{"compound": "NaPdPS4", "space_group": "Fmmm", "system": "neutral Pd interstitial, 28-atom cell", "method": "MS2", "calculated max. energy gap near EF [eV]": 1.450, "calculated highest occupied to lowest unoccupied eigenvalue gap [eV]": 0.173}
{"compound": "Ti2Nb3N5", "space_group": "C2/m", "system": "(001) surface, 9.7 Å film", "method": "PBEsol", "workfunction [eV]": 3.3}
{"compound": "Si₃CGe₂", "space_group": "#156", "system": "neutral V_Ge center (site 2 of 2), supercell size: 24 atoms", "method": "rSCAN", "near-Fermi-level density of states (DOS, window half-width ≈ 0.4 eV) [states/eV per atom]": 0.237}
{"compound": "Sc2GaSn3", "space_group": "I41/amd", "method": "r2SCAN+D3(BJ)", "mean atomic volume [Å³/atom]": 22}
{"compound": "Ru₃W (100) surface", "space_group": "#139", "system": "t_film = 3.8 Å", "method": "optB88-vdW", "workfunction [eV]": 4.8}
{"compound": "PdSrTe (112̄0) surface", "space_group": "#187", "system": "t_film = 4.6 Å", "method": "HSE06", "electron affinity (EA) [eV]": 2.5}
{"compound": "MoSc₂O₆ (001) surface", "space_group": "#136", "system": "t_film = 4.6 Å", "method": "HISS", "ionisation energy [eV]": 5.8}
{"compound": "CoRu₅W₂", "space_group": "#38", "system": "neutral Oᵢ center, supercell size: 32 atoms", "method": "HSEsol", "near-Fermi-level density of states (DOS, window half-width ≈ 0.4 eV) [states/eV per atom]": 0.568}
{"compound": "SnSi₇Ge₈", "space_group": "#156", "system": "neutral Oᵢ center, 32-atom supercell, elemental reference states", "method": "PBEsol", "formation energy E_f [eV]": -2.2}
{"compound": "Zn₃BeSe₂S₂", "space_group": "#35", "method": "GLLB-SC", "hole effective mass mh* harmonically averaged over directions [m₀]": 0.469}
{"compound": "CoAc₄Cl₅", "space_group": "#71", "method": "r2SCAN", "near-Fermi-level density of states (DOS, window half-width ≈ 0.2 eV) [states/eV per atom]": 0.407}
{"compound": "double perovskite strontium aluminum tantalate", "space_group": "#225", "system": "Cr_Ta center, 1-in-4 replacement", "method": "TM", "remark": "doubtful", "calculated max. energy gap near EF [eV]": 1.457}
{"compound": "SnSiO₄", "space_group": "#186", "method": "r2SCAN", "remark": "doubtful: the cell and its end members may not have kept one structure", "alloy formation enthalpy from the P63/mmc parent compounds SiO₂ and SnO₂ [meV/atom]": 17.28}
{"compound": "Be2Y2SiO7", "space_group": "P-421m", "system": "(100) surface, 7.3 Å film", "method": "PBEsol", "electron affinity (EA) [eV]": 1.6}
{"compound": "GaFeMn₂N", "space_group": "#123", "method": "rMS-RPBEl", "near-Fermi-level density of states (DOS, window half-width ≈ 0.4 eV) [states/eV per atom]": 0.478, "spin polarization near the Fermi level [%]": 10.58, "max. atomic spin moment ms [μB]": 1.320}
{"compound": "Zr₆C₃O₂ (110) surface", "space_group": "#12", "system": "t_film = 14.1 Å", "method": "r2SCAN", "workfunction [eV]": 3.3}
{"compound": "Ir₇Nb₅", "space_group": "#25", "system": "Ta_Nb center (site 2 of 3), 10% Ta doping", "method": "r2SCAN", "near-Fermi-level density of states (DOS, window half-width ≈ 0.4 eV) [states/eV per atom]": 0.764}
{"compound": "Sr3Al2SnGe", "space_group": "Imm2", "system": "(100) surface, 6.5 Å film", "method": "r2SCAN", "near-Fermi-level density of states (DOS, window half-width ≈ 0.2 eV) [states/eV per atom]": 0.595}
{"compound": "Be₂KBO₃F₂", "space_group": "#155", "system": "Ba_K center, 1-in-4 replacement", "method": "PET-MAD-S 1.6 (machine-learned potential)", "substitutional energy [eV]": -1.3}
{"compound": "ZrSe₂Cl₂", "space_group": "#12", "method": "HSE06+D3", "unit cell dimension a [Å]": 6.483, "cell length b [Å]": 12.19, "c-axis lattice parameter [Å]": 6.972, "volumetric mass density [g/cc]": 4.154, "mean nearest-neighbour (NN) spacing [Å]": 2.457, "angle β between the conventional lattice vectors a and c [°]": 111.7}
{"compound": "SnTeO5", "space_group": "C2/c", "method": "PBEsol", "threshold energy for strong absorption (10 per micrometer) [eV]": 2.334, "optical reflectance for 589 nm light [%]": 18.25, "RI at 589 nm": 2.452, "optical extinction coefficient at a wavelength of 589 nm": 0.286, "RI at 193 nm": 2.145, "optical extinction coefficient at a wavelength of 193 nm": 0.593}
{"compound": "GaCo₂Y₂ (100) surface", "space_group": "#65", "system": "t_film = 3.7 Å", "method": "HSE06", "remark": "doubtful: it includes the strain energy of another functional's geometry", "surface energy per unit area [J m⁻²]": 1.3}
{"compound": "GaAl₃Hg₂Se₄", "space_group": "#8", "method": "PBEsol", "volumetric mass density [g/cc]": 5.426, "unit cell dimension a [Å]": 22.28, "cell length b [Å]": 3.719, "c-axis lattice parameter [Å]": 6.439, "angle β between the conventional lattice vectors a and c [°]": 95.56, "mean separation ⟨d⟩ between gallium and its 4 closest neighbors [Å]": 2.479}
{"compound": "Pd₉Zr₂Ca", "space_group": "#123", "system": "Mo_Zr center, 1-in-4 replacement", "method": "PBEsol", "substitutional energy [eV]": 3.1}